Simulation summary

Compound  Symmetry  System  Functional  Remark  Result  experiment
CaTi₂N₃  Immm  -  TM  -  formation energy -1.57 eV/atom  -
Ni₂C  P6̄2m  -  PBEsol  -  formation energy 0.30 eV/atom  -
Sc₂Ru₃Ir  R3̄m  lattice parameters set to Sc₂Fe₃Ir values  PBEsol  -  density of states within about 0.2 eV of the Fermi level 0.732 states/eV per atom  -
Cs₂RbTlPd₂S₄  Cm  sheared by +1.12% between the [001] and [010] axes  r²SCAN  -  lowest optical phonon at the zone centre (negative if imaginary) 34.10 cm⁻¹; mean electronic relative permittivity 6.228; long-wavelength refractive index (mean over directions) 2.495  -
BaTiF₆  R3̄m  -1.2% [112̄0] uniaxial strain  r²SCAN  -  lowest optical phonon at the zone centre (negative if imaginary) -42.66 cm⁻¹; mean electronic relative permittivity 2.538; long-wavelength refractive index (mean over directions) 1.593  -
HfNbMo₃  R3m  -  MACE-MPA-0 (machine-learned potential)  -  shear modulus (Hill average) 76.77 GPa; Young's modulus (Hill average) 208.4 GPa; elastic constant C11 335.9 GPa; elastic constant C12 186.3 GPa; elastic constant C13 202.9 GPa; elastic constant C33 339.1 GPa  -
Mg₄Sb₂O  I4/mmm  -  TPSS  doubtful: the gap is so narrow that the bands may be inverted  hole mass (harmonic mean over directions) 0.348 m_e  -
CsWBr₆  R3̄m  +4.5% isotropic strain within the (0001) plane  PBEsol  -  calculated band gap 0.00 eV  -
CuSiO3  Pmma  -  PBEsol  not the ground state  largest spin moment on one atom 0.686 μB  -
Ca₃SnSe₄  Cmmm  -  r²SCAN  -  bulk modulus 52 GPa  -
ScGaN₂  Cm  +1% [010] uniaxial strain  PET-OMAD-S (machine-learned potential)  -  energy relative to the unstrained cell 0.686 meV/atom; uniaxial stress, positive in tension 1.770 GPa  -
Na₂HgTe  Fm3̄m  -  HSE06  -  density 5.566 g/cm³; mean distance to the nearest neighbour 3.310 Å; lattice constant a 7.643 Å; mean distance from the Na site to its 8 nearest neighbours 3.310 Å  -
t-ZrO₂  -  -1% [001] uniaxial strain  r²SCAN  -  energy relative to the unstrained cell 1.043 meV/atom; uniaxial stress, positive in tension -3.000 GPa  -
Pb₂CGe  P6₃mc  -  HSE06  -  calculated band gap 0.00 eV  -
BaMg₂As₂  I4/mmm  -  revTPSS  -  calculated smallest direct gap 1.159 eV  -
Hf₃VN₄  P6̄m2  -  LDA  -  volume 10.4 Å³/atom  -
Pb2SeTe  R-3m  -  r²SCAN  -  volume 32.1 Å³/atom  -
zincblende GaN  -  -3% (110) biaxial strain, out-of-plane dimension fixed  GFN1-xTB (tight binding)  -  energy relative to the unstrained cell 18.43 meV/atom; mean in-plane stress, positive in tension -8.151 GPa  -
InSnTe₃  P3̄1m  -  optPBE-vdW  -  formation energy -0.18 eV/atom  -
ordered chalcopyrite ZnSnP₂  -  +1.6% isotropic strain within the (100) plane  HSE06  -  calculated band gap 1.47 eV  ZnSnP2 (chalcopyrite, I-42d): band gap 1.45 eV (300 K, direct, undoped)
Zr₂HgN  Cmcm  lattice parameters set to Zr₂ZnN values  r²SCAN  -  mean distance to the nearest neighbour 2.356 Å; mean distance from the Hg site to its 2 nearest neighbours 2.732 Å  -
NbAu2  P6/mmm  at 12 GPa  PBEsol+DMFT  -  largest lasting moment of a d shell in the paramagnet 0.082 μB; largest instantaneous moment of a d shell 1.758 μB; mass enhancement of the quasiparticles 1.103  -
Cu2ZrCl6  R3  -  rVV10  -  lowest optical phonon at the zone centre (negative if imaginary) 54.09 cm⁻¹  -
Li₄RaSb₂  R3̄m  +0.5% isotropic strain within the (0001) plane  PET-MAD-S 1.6 (machine-learned potential)  without LO-TO splitting  highest zone-center phonon 352 cm-1  -